Computed values

Within HSE06, an As vacancy with added F near the interface of pseudomorphic In0.5Ga0.5As on InP(001) (0.8 Å into the In0.5Ga0.5As from interface 1) (remark: one site in one model; shallow levels aren't counted; its depth differs with its charge) is found to have a stable charge with the Fermi level at the VBM of In0.5Ga0.5As of 2 e and a stable charge with the Fermi level at the CBM of In0.5Ga0.5As of 0.00 e. Within HSE06, a regular As–As bond with an extra Cl near the interface of As-terminated In$_{0.5}$Ga$_{0.5}$As(001) capped by Al$_{2}$O$_{3}$ (depth 1.2 Å in the In$_{0.5}$Ga$_{0.5}$As, upper As-terminated (001) face against Al$_{2}$O$_{3}$, interface 1) (remark: one site in one model; shallow levels aren't counted; the passivant doesn't stay bonded at the defect; includes a wider rearrangement of the stack) is found to have a stable charge with the Fermi level at the VBM of In0.5Ga0.5As of 0.00 e and a stable charge with the Fermi level at the CBM of In0.5Ga0.5As of -1 e.